Calculated properties

crystal & symmetry & method & compression modulus [GPa] \\
\hline
monoclinic Y$_2$Cr$_2$CoAl & C2/m, monoclinic & PET-OMat-S (machine-learned potential) & 68 \\